Na<sub>2</sub>TlTiCl<sub>6</sub> (#1) by r²SCAN+U+rVV10 => V/N 25.9 Å³/atom
monoclinic CaCuSbSe3 (P2_1/m) by DFT-r2SCAN => theoretical dE_g^dir/d ln V -4.78 eV, hydrostatic bulk modulus 44.0 GPa